* bare m-HfO2(001) surface, etch step *HfBr2 + HBr(g) → *HfBr2-Br + H (on 1 O), where Br is shared with Hf (HBr splitting its H-Br bond; once the site has reacted with 2 HBr), 1.06 nm² supercell: r2SCAN+rVV10 (remark: other bonds change too; the product isn't quite the equation's; the surface is metastable, as it has a lower form) ZPE correction to the reaction energy (separated reactants → product) 0.15 eV
* RuAl(110) bearing 1.0 F per nm² on the terrace, etch step *Ru + *F → RuF(g) (the Ru is an adatom, and takes F from the terrace), 1.00 nm² supercell: r2SCAN+rVV10 (remark: r2SCAN+rVV10's magnetism here may be an artefact; the open-shell product is less sure) ΔZPE for the step to the separated products -0.04 eV
* borophosphosilicate glass with three B and two P to 14 Si (modelled as Si28B6P4O75), reaction Si-O + HBr → Si-Br + H-O of one molecule with one Si-O bond, at one 1.62 Å bond picked as typical, with the attacked Si bonded to 4 O, and the leaving O to 2 Si at an angle of 142° to the bond: r2SCAN+rVV10 (remark: the glass is a bond-switching model; the attacked bond doesn't fully break) ΔE_ZPE for the reaction (starting from the free gas and the empty glass) 0.12 eV
* amorphous MgAl2O4, reaction Mg-O + HF → Mg-F + H-O of one molecule with one Mg-O bond, at one 1.96 Å bond picked for a low transition state, with the attacked Mg bonded to 5 O, and the leaving O to 2 Al and 1 Mg at angles of 109° and 133° to the bond: r2SCAN+rVV10 (remark: a learned potential made the glass; other bonds change too; the attacked bond doesn't fully break) ΔE_ZPE for the reaction (starting from the free gas and the empty glass) 0.11 eV
* Mo(110) with 8.0×10¹⁴ cm⁻² F adsorbed on the terrace, etch step *MoF5 + *F → MoF6(g) (the Mo is an adatom, and takes F from the terrace), 1.12 nm² supercell: r2SCAN+rVV10 ΔZPE for the step to the separated products 0.02 eV
* Si0.5Ge0.5(100)-(2×1), with one Cl on each dimer atom, etch step (*Si)GeCl3 + *Si-Cl → *Si-*Si + GeCl4(g), where the two that stay were already bonded before the step (GeCl4 leaving, with a neighbour's Cl; once the site has reacted with 2 HCl), at the Ge that starts bonded to Cl at 2.15, Cl at 2.15, Cl at 2.15 and Si at 2.43 Å, whose 2.43 Å bond breaks, 1.22 nm² cell: r2SCAN+rVV10 (remark: includes the strain of a crowded layer; may include the relief of strain in an etched pit; one random arrangement of the alloy) ΔE_ZPE to the separated products -0.05 eV
* otherwise clean GaAs(001)-β2(2×4), reaction PH2* + H* → PH* + H2(g) (elimination from an adsorbed fragment; the group's H leaves with the other site's H) at a threefold atom at the trench's edge and the dimer atom that it bears (Ga-PH2 and As-H), 2.55 nm² cell: r2SCAN+rVV10 (remark: the path's product lies well above the lowest) zero-point vibrational contribution to the energy of reaction to the separated products -0.17 eV
* amorphous Si2N2O with surface concentrations [NH2] = 1.7 nm⁻², [OH] = 3.4 nm⁻² and [NH] = 3.4 nm⁻², etch step (*NH)2(*O)Si(OH) + H2O(g) → (*NH)2Si(OH)2 + *OH (H2O breaking the Si-O back bond), 1.18 nm² slab cell, reaction at the Si with starting bonds of 1.62 and 1.66 Å to O and 1.70 and 1.73 Å to N, of which the 1.66 Å one is cleaved: r2SCAN+rVV10 (remark: its edge-sharing tetrahedra may be unusually reactive; one patch of a glass that a learned potential made; one site of one small amorphous model; the surface is metastable, as it has a lower form) zero-point energy correction to the reaction energy relative to the separated reactants 0.09 eV
* Ru(10-10) with 1.1 O per nm² on its terrace, etch step *Ru + *O → RuO(g) (the Ru is an adatom, and takes O from the terrace), 0.92 nm² cell: r2SCAN+rVV10 (remark: its electronic state is in doubt; r2SCAN+rVV10's magnetism here may be an artefact; the open-shell product is less sure) ΔZPE for the step to the separated products -0.06 eV
* hydroxylated α-Al2O3(1-102), with 4.1 terminal OH and 4.1 bridging OH per nm², etch step *Al + *OH + HCl(g) → *Al-Cl + H2O(g) (HCl turning OH into H2O), 1.22 nm² cell: r2SCAN+rVV10 zero-point energy correction to the reaction energy from separated reactants to separated products 0.05 eV